{"formula": "Cu2LaGe2", "sg": "No. 129", "xc": "r2SCAN meta-GGA", "interband ε_2 averaged over 800–2500 nm": 28}
{"formula": "Rh3As2", "sg": "No. 115", "xc": "r2SCAN meta-GGA", "interband ε_2 averaged over 800–2500 nm": 26}
{"formula": "Ru2CaPN", "sg": "No. 63", "xc": "r2SCAN meta-GGA", "interband ε_2 averaged over 800–2500 nm": 33}
{"formula": "RhTi3P2", "sg": "No. 115", "xc": "r2SCAN meta-GGA", "interband ε_2 averaged over 800–2500 nm": 44}
{"formula": "La2Rh5Zn2Bi", "sg": "P4/mbm", "xc": "r2SCAN meta-GGA", "interband ε_2 averaged over 800–2500 nm": 27}
{"formula": "Sc6Co2Ge", "sg": "Immm", "xc": "r2SCAN meta-GGA", "interband ε_2 averaged over 800–2500 nm": 37}
{"formula": "Zn5IrY6", "sg": "No. 65", "xc": "r2SCAN meta-GGA", "interband ε_2 averaged over 800–2500 nm": 28}
{"formula": "SrZnGe3", "sg": "I4mm", "xc": "r2SCAN meta-GGA", "interband ε_2 averaged over 800–2500 nm": 21}
{"formula": "TaSbSe4", "sg": "C2/m", "xc": "r2SCAN+rVV10", "interband ε_2 averaged over 800–2500 nm": 16}
{"formula": "Mo9Se11", "sg": "P63/m", "xc": "r2SCAN meta-GGA", "interband ε_2 averaged over 800–2500 nm": 11}
{"formula": "YGe", "sg": "No. 141", "xc": "r2SCAN meta-GGA", "interband ε_2 averaged over 800–2500 nm": 21}
{"formula": "TbRh2B2C", "sg": "I4/mmm", "xc": "r2SCAN meta-GGA", "interband ε_2 averaged over 800–2500 nm": 23}
{"formula": "InNb4SiC2", "sg": "No. 187", "xc": "r2SCAN meta-GGA", "interband ε_2 averaged over 800–2500 nm": 38}
{"formula": "ZrYP2", "sg": "No. 123", "xc": "r2SCAN meta-GGA", "interband ε_2 averaged over 800–2500 nm": 5.9}
{"formula": "AlYC", "sg": "No. 63", "xc": "r2SCAN+rVV10", "interband ε_2 averaged over 800–2500 nm": 15}
{"formula": "Hf2GeAs", "sg": "P4/mmm", "xc": "r2SCAN meta-GGA", "interband ε_2 averaged over 800–2500 nm": 9.8}